DFT results

Crystal	Symmetry	Case	Method	Remark	Result
cleavage of chlorine from surface-bound WCl6, with WCl5 and Cl both staying adsorbed, on tetragonal WSi2(112) terminated by silicon	-	-	harmonic transition-state theory on rev-vdW-DF2	this method missed its lab check on barriers; the barrier may be too low, as DFT didn't follow the whole path	log10 of the forward rate constant in s⁻¹ at 200 °C 12.2; log10 of the forward rate constant in s⁻¹ at 300 °C 12.3; log10 of the forward rate constant in s⁻¹ at 400 °C 12.3; log10(k_rev/s⁻¹) at 300 °C, per site at unit coverages -1.2; log₁₀ of the surface reaction probability per collision from the gas phase at 300 °C 0.0
NH3-aided reaction of Si(OH)3-N(SiH3)2 (SiN cluster model) with liquid water to break the Si-N bond	-	associative pathway, 3 additional explicit waters, etchant concentration 1 mol/L	PBE0-D3(BJ)/SMD//B3LYP-D4	this method missed its lab check; the change with temperature is unreliable; ωB97M-V's Si-N barriers are far below those from measured etch rates	log10(k_Eyring/s⁻¹) per bond at 80 °C with 1 mol/L etchant 0.7
fcc Ir(111) / 4 atomic planes of fcc Al(111) / fcc Ir(111) junction	-	listed from the bottom up, strained by up to 2.5%, close-packed rows parallel, the two leads twinned	r²SCAN	this method missed its lab check; an idealized interface; a layer is distorted or partly rebuilt	work of adhesion between the aluminum and the upper iridium 5.15 J m-2
amorphous Ga2O3 (a-Ga2O3)	-	Ga atom (neighbours O at 1.94, 1.95, 1.95 and 2.05 Å; H at 1.62 Å; nearest metal Ga at 2.93 Å; 1.62 Å from the defect) at an O vacancy holding one H (charge -1; as H on metal; the missing O was bonded to 3 Ga; nearest metals Ga at 1.6 Å, Ga at 1.9 Å, Ga at 2.4 Å, Ga at 3.2 Å and Ga at 3.5 Å)	LAK ΔSCF on r2SCAN geometries	not checked against measurements; a learned potential made the glass; metals trap two of the electrons, and in HSE06 such forms are almost never as stable as charge +1; without the cell's charged background, about 0.2 eV higher per unit of positive charge	Ga 2p BE shift vs. mean Ga BE of the defect-free film 0.21 eV
isolated neutral P–Os diatomic system	-	lowest unrestricted SCF solution located	scalar-relativistic r2SCAN	-	net number of unpaired spins at a separation of 0.6 Å 3; net number of unpaired spins at a separation of 0.7 Å 3; net number of unpaired spins at a separation of 0.8 Å 3; net number of unpaired spins at a separation of 0.9 Å 1; net number of unpaired spins at a separation of 1 Å 1; net number of unpaired spins at a separation of 1.1 Å 1
amorphous mixed oxide of indium, gallium and zinc in the atomic proportions 1:2:1	-	O atom (bonded to 2 Ga and 1 Zn; 3.64 Å from the defect) at interstitial H (charge +1; as a hydroxyl; nearest metals Ga at 2.4 Å, Ga at 2.4 Å, Zn at 2.4 Å, Ga at 2.7 Å and Zn at 2.8 Å)	LAK on r2SCAN geometries	such values missed their lab check; a learned potential made the glass	¹⁷O NMR quadrupolar coupling parameter C_Q 5.61 MHz
interstitial O in amorphous In-Ga oxide (In:Ga = 1:1)	-	at a site where it rests at charge 0 as a peroxide ion, with O bonded to Ga at 1.91 Å, In at 2.34 Å, and O bonded to In at 2.13 Å, In at 2.28 Å, Fermi level at the conduction band minimum, against ½O2	HISS	a learned potential made the glass; not checked against measurements, and a related check on crystals missed; one site in one model; includes a lasting rearrangement of the glass	formation energy of the defect in the 0 charge state 1.05 eV; formation energy of the defect in the -2 charge state -2.30 eV
bare (110) face of tungsten	-	reaction [C3H8N]* + Hf(NMe2)4 → NMe2* + [C3H8N]Hf(NMe2)3* (Hf(NMe2)4 = tetrakis(dimethylamido)hafnium) at a full inhibitor layer of trimethylamine (bound by NMe3 → C3H8N* + ½ H2; 3.4 per nm²), less one molecule per cell,, 1.48 nm² supercell, gas pressure 10 Pa	transition-state theory on rev-vdW-DF2//r2SCAN+rVV10	not checked against measurements; an unconfirmed saddle; the product can fall back, so it assumes a further step that takes 1 s; with estimated vibrations	log10 of the net rate per site in s⁻¹ at 150 °C, ignoring competing reactions -22.0; log10 of the net rate per site in s⁻¹ at 250 °C, ignoring competing reactions -21.5; log10 of the net rate per site in s⁻¹ at 350 °C, ignoring competing reactions -21.2
non-crystalline TiO2	-	one He atom, passing through a ring of 6 Ti and 6 O at one periodic cell's bottleneck, centred 1.34 Å from the nearest atom of the undisturbed structure, closest contact 2.02 Å between He of the gas and O of the glass	r2SCAN+rVV10	a learned potential made the glass; bonds of the glass change	length of the activated jump 2.1 Å; greatest start-to-end displacement of an atom of the glass matrix in the activated hop 0.3 Å; activation energy for that single hop out of the shallower well (coarser computational settings) 0.06 eV; Em of that single hop from its lower-energy site (coarser settings) 0.20 eV
hexagonal ZnO (P63mc) with Ti substituting for 2.78% of the Zn atoms (1.2×10²¹ cm⁻³)	-	periodically repeated neutral dopants, lattice constants fixed at the undoped r2SCAN values, no SOC	r²SCAN	not checked against measurements	Fermi level position above the CBM 1.607 eV
amorphous SiO2 with 4.1 OH per nm²	-	reaction [C4H9O3P]H* + Hf(NMe2)4 → [C4H9O3P]Hf(NMe2)3* + HNMe2 (Hf(NMe2)4 = tetrakis(dimethylamido)hafnium) at a full inhibitor layer of butylphosphonic acid (bound by BuPO3H2 + OH* → PC4H10O3* + H2O; 3.4 per nm²), less one molecule per cell,, 1.45 nm² cell, gas at 10 Pa	transition-state theory on ωB97M-V//r2SCAN+rVV10	not checked against measurements; an upper limit; one patch of a glass that a learned potential made; the slab has a lower form; with estimated vibrations	log10 of the reactive sticking probability at 250 °C 0.0
gas-phase dissociation SeH(vinyl) → Se(vinyl) + H	-	-	CCSD(T)//ωB97X-D3(BJ)	not checked against measurements	0 K bond dissociation energy 3.11 eV
the gas-phase dissociative electron attachment e⁻ + B2(OH)4 → HOB(OH)B(O)OH + H⁻	-	parent molecule: tetrahydroxydiboron	CCSD(T)//ωB97X-D3(BJ)	not checked against measurements	0 K thermochemical limit for the reaction 3.89 eV
180° wall between polar domains on the (31-40) plane of wurtzite ZnO	-	kinked IDB*, kink spacing 3½ cells, migrating by kink motion	r2SCAN+rVV10	-	Zn mean bond length (domain interior) 1.967 Å; d_mean(Zn) at the domain wall 1.966 Å; average Zn bond length in the activated state for wall propagation 1.963 Å
monoclinic HfO2	P2_1/c, No. 14	defect pair of Nb incorporated on the Hf sublattice and an O monovacancy (Nb_{Hf}–V_{O}), O site type: 3 × Hf at mean 2.08 Å, spin polarization 1 μB at q = -2 and 2 μB at q = -3, metastable minimum used for q = -2	HSE06 + one-dimensional multiphonon theory	a lower electronic state was found; the spin is unsure; such values missed their lab check badly, and real capture can be far faster	direct nonradiative multiphonon electron capture cross section at T = 300 K, initial charge state -2 2e-19 cm²; direct nonradiative multiphonon electron capture cross section at T = 150 K, initial charge state -2 7.3e-21 cm²; direct nonradiative multiphonon electron capture cross section at T = 450 K, initial charge state -2 9.3e-19 cm²; electron capture coefficient Cn at 300 K by direct multiphonon capture, initial charge state -2 1.9e-12 cm³/s; Eσ for electron capture near 300 K, initial charge state q = -2 0.11 eV
reaction Ru(EtCp)2* → Ru(cyclo[C(CHCH3)CHCHCHCH])(EtCp)* + H* on Ru(0001) precovered with 7.5 NH per nm²	-	1.59 nm² surface supercell	optB88-vdW//rev-vdW-DF2	the same calculation in rev-vdW-DF2 missed its lab check on clean surfaces' barriers; any barrier to entering the layer is left out	Ea,app (from the gas-phase reactant) 0.03 eV